First-principles data

Crystal	Symmetry	System	Method	Remark	Result
free-standing ZrO2 slab (parent phase: polar orthorhombic Pca21, orientation: (011), cation layers: 12)	-	polarization along c, per 38 Å² cell: 3 H2O on each side, 1 H⁺ removed from the positive side and added to the negative side	r2SCAN+rVV10	not checked against measurements	mean bond distance of H2O with 1 neighboring cation at the surface with positive polarization charge 2.20 Å; mean Bader charge of H2O ligands bound to 1 cation on the face at the positive end of the polarization 0.00 e
reaction HCl + Te(GeH3)(GeH2OH) → TeH(GeH3) + GeH2Cl(OH) in aqueous solution	-	purely implicit solvation in pure water, undissociated molecules at 1 M	LC-ωPBE-D3(BJ)/SMD//B3LYP-D4	checked against only a few measurements	free energy of reaction ΔGr (T = 25 °C) -18.5 kJ mol⁻¹
InGaZnO4	P2/m	Sb on Ga's site, Ga and Zn ordered in rows, charge +1, spin 1/2, about Cs symmetry, nucleus: Sb with 5 O at 1.94 to 2.15 Å, part of the defect and with the most spin	HSE06	this charge is never the stable one; the isotropic part lacks core polarization	isotropic HFCC a_iso of antimony-121 10805 MHz; axial hyperfine parameter b of ¹²¹Sb (A∥ = A_iso + 2b) 80.9 MHz
dissociative ionization channel e⁻ + CF3SF5 → SF4CF3⁺ + F + 2e⁻ (gas phase, cation as an ion–neutral complex)	-	parent molecule: trifluoromethylsulfur pentafluoride	r2SCAN-D4//ωB97X-D3(BJ)	not checked against measurements	thermochemical reaction threshold ΔE(0 K) 11.28 eV
amorphous HfO2 bearing 6.7 OH groups per square nanometer	-	surface Hf atom (bonded to 6 O, and to O of the adsorbate; 2.3 Å below the adsorbate-free surface's top heavy atom; one of 2 alike) beside intact adsorbed MeCHO, areal coverage of 0.84 per square nanometer	r2SCAN+rVV10	one small patch, and a learned potential made the glass; a bond of the surface opens	Hf-O bond length (min) 2.02 Å; largest bonded Hf–O distance 2.35 Å; Hf–O(ads) bond length 2.27 Å
Sc-doped layered hexagonal AlN (25% of cation sites, layers held flat)	-	on a wurtzite-phase (0001) template at -3% epitaxial strain, single quasirandom Al36Sc12N48 supercell	r2SCAN+rVV10	not checked against measurements	lattice parameter a 3.124 Å; c-axis lattice parameter 4.640 Å
clean Ru(0001) surface	-	reaction C3H8ClSi* + H2O → SiMe3Cl + OH* at a full inhibitor layer of chlorotrimethylsilane (bound by SiMe3Cl → SiC3H8Cl* + ½ H2; 1.9 per nm²), 1.57 nm² surface unit cell, gas-phase pressure of 10 Pa	transition-state theory on r2SCAN+rVV10	this method missed its lab check on layers' densities and losses; a barrierless path may exist; some of the layer's molecules broke further as it was packed; the reference surface relaxed to a lower form; the surface rearranged as it relaxed	log10(k_−1/s⁻¹) for the reverse step at 250 °C 3.2; lg of the reactive collision probability at the surface at 250 °C -11.9
Ir	Fm-3m	under a constant hydrostatic pressure of 8 GPa, in tension along [111], other stresses relaxed, stress and strain counted from the hydrostatic state	r2SCAN	past the first instability in r2SCAN	lowest phonon frequency at 10% tensile strain (small-supercell wavevectors, translational modes excluded, negative if imaginary) -1.66 THz; lowest phonon frequency at 15% tensile strain (small-supercell wavevectors, translational modes excluded, negative if imaginary) -3.20 THz
a-In-Ga-O (cation ratio In:Ga = 1:2)	-	In atom (bonded to 5 O; 2.15 Å from the defect) at an O vacancy (charge 0; the missing O was bonded to 4 In; nearest metals In at 1.9 Å, In at 2.1 Å, In at 2.2 Å, Ga at 3.3 Å and In at 3.6 Å)	HSE06 on r2SCAN geometries	such values missed their lab check, which had only other elements; a learned potential made the glass	C_Q (e²qQ/h) of ¹¹⁵In -162 MHz
clean Cu(111) surface	-	O atom (in CO; bonded to C) of reacted Cr(CO)6 (split into C5CrO5 (on Cu) and CO (on Cu)), areal coverage of 1.14 per square nanometer	r2SCAN ΔSCF on r2SCAN+rVV10 geometries	not checked against measurements; other products may be lower	ΔBE(O 1s) vs. O bonded to C in Cr(CO)6(g) (adsorbate-free surface work function Φ added) -2.38 eV; O 1s initial-state shift vs. C-bound O in Cr(CO)6(g), adsorbate-free surface work function added 0.31 eV; final-state contribution to the O 1s core-level shift relative to O bonded to C in gas-phase Cr(CO)6, with the work function of the adsorbate-free surface added -2.69 eV
hydrogen-free a-SiOC containing 9 at.% carbon (Si42C10O64 cell)	-	one CH4 molecule, energetically preferred site in one glass model, centered 3.34 Å from the nearest atom of the unperturbed network, closest approach H–O at 2.77 Å	rev-vdW-DF2 on r2SCAN+rVV10 geometries	not checked against measurements; the glass is a bond-switching model	solution energy (relative to the free gas, negative if bound) -0.35 eV
gas-phase dissociative electron attachment e⁻ + Ti(OEt)2 → Ti(OEt)⁻ + OEt	-	-	r2SCAN-D4//ωB97X-D3(BJ)	not checked against measurements; a structure keeps a stray imaginary mode	thermochemical reaction threshold ΔE(0 K) 4.24 eV
amorphous SiO2 surface bearing 4.1 OH groups per nm²	-	reaction C3H9Si* + H2 → C3H10Si + H* at a full inhibitor layer of hexamethyldisilazane (bound by SiMe3(NHSiMe3) + H* → SiC3H9* + SiC3H11N; 2.8 per nm²), simulation cell cross-section 1.45 nm²	r2SCAN+rVV10	one patch of a glass that a learned potential made; the slab has a lower form	newly formed H-O bond length in the product 0.96 Å
single Ru adatom on the Mo_0.75Zr_0.25 top layer of Mo(110)	-	-	PBEsol	the same calculation in r2SCAN+rVV10 missed its lab check on metal adatoms; the added element's arrangement is assumed	E_ads (vs. isolated atom, negative = bound) -7.290 eV
gas-phase dissociative electron attachment e⁻ + AlMe2(OiPr) → AlMe(OiPr)⁻ + CH3	-	-	B2GP-PLYP-D3(BJ)//ωB97X-D3(BJ)	not checked against measurements	thermochemical reaction threshold ΔE(0 K) 2.41 eV
bare W(110)	-	reaction [C6H5N]H* + HfCp2Cl2 → [C6H5N]Hf(C5H5)2Cl* + HCl (HfCp2Cl2 = dichlorobis(cyclopentadienyl)hafnium) at a full inhibitor layer of aniline (bound by aniline → C6H6N* + ½ H2; 2.0 per nm²), 1.48 nm² cell	r2SCAN+rVV10	not checked against measurements; from a constrained structure, not a true saddle	transition-state energy relative to the separated reactants 0.01 eV; reaction barrier from the adsorbed state 1.05 eV
SiMe3(NEt2) adsorbed on hydroxylated anatase TiO2(001), with 4.7 terminal OH per nm²	-	coverage 0.78 per nm², reacted: SiC7H20N (with H from the surface, unbound)	RPBE-D3//r2SCAN+rVV10	not checked against measurements; the real surface's reconstruction is left out; other products may be lower	ΔE_ads, reactive, from the gas phase (exothermic < 0) -1.38 eV
hydrogen-passivated Ge(100)-2×1 surface with one hydrogen atom on each dimer atom	-	etch step (*Ge)2(*GeH)GeH + H2(g) → (*Ge)2GeH2 + *GeH2 (H2 breaking the Ge-Ge dimer bond), supercell cross-section 1.28 nm²	HSE06-D3(BJ)//r2SCAN+rVV10 with a ωB97M-V cluster correction	not checked against measurements	adsorption energy E_ads before reaction (negative = exothermic) -0.03 eV; E(product) − E(separated reactants) -0.09 eV
wurtzite Al0.67Sc0.33N with 8.33% La on the cation sublattice	-	(0001) epitaxial film, +1% biaxial strain, alloy modeled by one Al28Sc16La4N48 SQS	LDA	the same calculation in r2SCAN+rVV10 missed its lab check	k_t² 23.7 %
a free-standing (001) film of 6 cation layers cut from polar orthorhombic (Pca21) Hf0.5Zr0.5O2	-	polar axis c, Hf and Zr in alternate planes, with 4 H2O taken up on each face per 26 Å² cell, faces named by its polarization as cut	r2SCAN+rVV10	not checked against measurements; the film left that phase as it relaxed, and what it became depends on the search	mean bond distance from O to its 3 nearest-neighbor cations at the surface the polarization points away from 2.08 Å; average Bader charge of O bonded to 3 cations at the negative polar face -1.30 e; mean bond length ⟨d⟩ between OH and its 2 cation neighbours on the face with negative bound charge 2.19 Å; mean Bader charge on OH bonded to 2 cations at the negative polar face -0.69 e; mean Bader charge of H2O bound to no cations (at the polarization's negative face) -0.01 e
wurtzite Al0.83Sc0.17N with 33.3% Ga on the cation sublattice	-	cell and ions relaxed to zero stress, one Al24Ga16Sc8N48 SQS cell, single ferroelectric domain	r2SCAN+rVV10	this method missed its lab check	piezoelectric coefficient d33 7.6 pm/V; piezoelectric coefficient d31 -3.2 pm/V; piezoelectric coefficient d15 -3.2 pm/V; clamped-film piezoelectric coefficient d33,f along c 5.14 pm/V
gaseous Al(acac)2⁺	-	singlet, cation of: bis(acetylacetonato)aluminium	ωB97X-D3(BJ)	-	zero-point energy EZP 6.270 eV
diamond cubic silicon	-	defect pair of fluorine at an interstitial site and carbon at an interstitial site, most favourable atomic arrangement for each defect charge	r2SCAN	-	(0/-) charge transition level above the VBM 0.49 eV; ∂(ε(0/-1) − E_VBM)/∂P -12 meV/GPa; d(EC − ET)/dp, 0/-1 level -6 meV/GPa
hexagonal SiC (silicon carbide)	P6_3mc	SSSF (3,1) on (0001), 4H polytype, Zhdanov symbol read towards the Si-terminated face, out-of-plane strain of −3% (compressive), enthalpy at that constant stress	PBEsol on r2SCAN geometries	-	fault-induced potential step ΔV (electron potential energy), crossing towards the cation face -0.007 eV